Simulation summary

Al7 As5 P2 in Cm, neutral $\mathrm{V_{As}}$ (site 4 of 5), 42 atoms per supercell by HSE06 hybrid DFT => calculated widest DOS gap near the Fermi level E$_F$ 0.860 eV, calculated ε(lowest unoccupied) − ε(highest occupied) 0.635 eV, total spin moment per cell 1 μ_B, largest atomic spin magnetic moment 0.091 μ_B
Ge3 Si2 Sn1 in Pm by r2SCAN meta-GGA => formation energy per atom 0.06 eV/atom
Al1 Co2 Cu3 Ni6 in Immm by GGA-PBEsol => magnetic moment 0.43 μB/atom
C7 Nb2 Si3 Ti2 in Cm, $\mathrm{W_{Nb}}$ (site 2 of 2), 1 in every 6 substituted by GGA-PBEsol => density of electronic states g(E) within roughly 0.4 eV on either side of the Fermi level 0.315 states/eV per atom
Ir1 La8 Pt2 Ru1 in P2/m, $\mathrm{Ag_{Pt}}$, 1 in every 8 substituted by HSE06 hybrid DFT => substitution energy 2.68 eV
C15 NbCr$_2$, $\mathrm{Au_{Nb}}$, 1 in every 8 substituted by GGA-PBEsol => density of electronic states g(E) within roughly 0.4 eV on either side of the Fermi level 1.008 states/eV per atom
Hf2 S4 Ta1 Te2 in P3m1, vanadium incorporated on the Ta sublattice, 1 in every 4 substituted by PBEsol+DMFT => largest screened d-shell local moment in the paramagnetic phase 2.686 μ_B, maximum instantaneous local moment of a d shell 2.953 μ_B
sanmartinite (zinc tungstate), $\mathrm{Sn_{Zn}}$, 1 in every 4 substituted by PBEsol0 => calculated ε(lowest unoccupied) − ε(highest occupied) 2.720 eV
Ir1 Nb1 Ni4 in F$\bar{4}$3m, neutral $\mathrm{V_{Ni}}$, 24 atoms per supercell by r2SCAN meta-GGA => density of electronic states g(E) within roughly 0.4 eV on either side of the Fermi level 0.914 states/eV per atom, degree of spin polarisation around E$_F$ -26.06 %, largest atomic spin magnetic moment 0.477 μ_B
Cr1 Ir3 in Pm$\bar{3}$m, (111) facet, film 4.4 angstroms in thickness by r2SCAN meta-GGA (remark: doubtful) => surface energy 2.51 J m-2
S7 Se1 Ta1 W3 in Cm, neutral $\mathrm{V_{S}}$ (site 2 of 7), 24 atoms per supercell by rVV10 => density of electronic states g(E) within roughly 0.4 eV on either side of the Fermi level 0.346 states/eV per atom
Al1 Mg1 Pt6 in P4/mmm by HSE06 hybrid DFT => density of electronic states g(E) within roughly 0.4 eV on either side of the Fermi level 0.538 states/eV per atom
Sc3 Sn1 in Pm$\bar{3}$m, (111) facet, film 7.7 angstroms in thickness by rev-vdW-DF2 => work function φ 3.89 eV
ScHfPd4Ga2 in P-6m2, neutral O interstitial, 32-atom cell, from the pure elements by r2SCAN meta-GGA => E$_{form}$ -2.71 eV
Ag1 Mg1 Pt1 Zr1 in F$\bar{4}$3m, (110) facet, film 4.6 angstroms in thickness by HSE06 hybrid DFT => work function φ 4.06 eV
Mn1 Mo5 Nb6 in Immm, (001) facet, film 20.2 angstroms in thickness by HISS (remark: doubtful: it includes the strain energy of another functional's geometry) => surface energy 3.01 J m-2
Ag1 Ni4 Zr1 in F$\bar{4}$3m, neutral $\mathrm{V_{Zr}}$, 24-atom cell, μ$_i$ = μ$_i$(pure element) by rVV10 => E$_{form}$ 4.79 eV
Br6 Cs1 Ge1 Sc1 in P312, (11$\bar{2}$0) facet, film 7.0 angstroms in thickness by HSE06 hybrid DFT => calculated minimum vertical band gap 4.278 eV
Ga1 Rh2 V1 in I4/mmm, (100) facet, film 7.8 angstroms in thickness by r2SCAN meta-GGA => work function φ 4.37 eV
Mg1 Ru5 Y6 in Immm by r²SCAN+SOC (remark: doubtful: it includes the strain energy of another functional's geometry) => formation energy per atom -0.30 eV/atom
Co3 Ni1 Pt4 in I4/mmm by GGA-PBEsol => magnetic moment 0.98 μB/atom
Ag2 Br1 Cl1 in I$\bar{4}$2d, (110) facet, film 10.6 angstroms in thickness by HSEsol => VBM depth below vacuum 7.26 eV
1T-titanium disulfide in P$\bar{3}$m1, $\mathrm{Br_{S}}$, 12.5% Br-doped by rVV10 => density of electronic states g(E) within roughly 0.4 eV on either side of the Fermi level 0.551 states/eV per atom
Cl3 H1 Mn1 in P$\bar{1}$, neutral $\mathrm{V_{Mn}}$, 30 atoms per supercell by PBEsol+DMFT (remark: not the ground state) => largest screened d-shell local moment in the paramagnetic phase 4.856 μ_B, maximum instantaneous local moment of a d shell 4.870 μ_B